Calculated properties

La$_2$Y$_2$PSbBi$_2$ (P2/m)
functional: r²SCAN+D3(BJ)
density of states within about 0.4 eV of the Fermi energy: 0.152 states/eV per atom
mixing energy relative to La$_4$PSbBi$_2$ and Y$_4$PSbBi$_2$ in the P2/m structure: 24.14 meV per atom

HgCdC$_4$N$_4$S$_4$ (I$\bar{4}$), +3% strain applied along the [100] axis
functional: r2SCAN meta-GGA
average volume per atom: 20.6 A^3/atom